DFT results

Formula  Case  Method  Remark  Broken-bond count in the slab among the atoms that remain, after relaxation  new-bond count of the slab between retained atoms, after relaxing
(101)-oriented α-cristobalite SiO2 with surface fluorine at an areal density of 4.9 × 10¹⁴ cm⁻²  one impact of a neutral 25 eV Ar atom, along the normal, straight-in line passing 0.67 Å from F (z = +0.9 Å) and 1.21 Å from Si (z = −0.6 Å), z from the top, slab at 0 K  r2SCAN molecular dynamics  not checked against measurements; one trajectory, not a mean  1  1
Si(111)-H (one H per top Si atom) with Br substituted for H at 5.2 nm⁻²  one impact of a neutral 25 eV Ar atom, along the normal, straight-in line passing 0.73 Å from Br (z = +2.2 Å) and 0.72 Å from Si (z = 0), z from the top, slab at 0 K  r2SCAN molecular dynamics  not checked against measurements; one trajectory, not a mean  3  3
NH2- and NH-containing a-Si3N4 in a rearranged atomic configuration  one impact of a neutral 50 eV Ar atom, off-normal angle 55°, line of incidence missing H at 2.4 Å below the top by 1.34 Å and N at 3.0 Å below the top by 1.36 Å, substrate at 0 K  RPBE molecular dynamics  not checked against measurements; one trajectory, not a mean; a learned potential made the glass  1  1